First-principles data

Within r2SCAN ΔSCF, an In atom (neighbours O at 2.05, 2.10, 2.13, 2.13 and 2.25 Å; nearest metal Ga at 2.86 Å; 2.65 Å from the defect) at interstitial H (charge +1; as a hydroxyl; nearest metals In at 2.5 Å, In at 2.6 Å, In at 2.7 Å, Zn at 2.9 Å and Ga at 3.2 Å) in a-InGaZnO₄ (low density, 4.75 g/cc) (remark: not checked against measurements; a learned potential made the glass; without the cell's charged background, about 0.2 eV higher per unit of positive charge) is found to have an In 3d core-level binding energy shift relative to the In average in the defect-free film of 0.71 eV.